First-principles data

formula; space group; system; functional; result
Ti6GaC4; Pmmn; -; r2SCAN; magnetization M 0.00 μ_B/atom
monoclinic La7Ti8RuSb8O48; C2; -; r2SCANh; magnetization M 0.04 μ_B/atom
Sr2La2O5; Cmce; (110) surface; r2SCAN; VBM depth below vacuum 4.41 eV
tetragonal AgCuZnSiTe4; I-4; -; r2SCAN+rVV10; cell volume per atom 27.8 Å3/atom